First-principles data

Zn₄Pd₃₀As(100) surface [Amm2, No. 38]
functional: PET-MAD
MLIP molecular adsorption energy of H₂ (MLIP-relaxed structures): -0.38 eV

Rh2IrS4 [C2/m], (100) surface
functional: PET-MAD
MLIP molecular adsorption energy of H₂ (MLIP-relaxed structures): -0.10 eV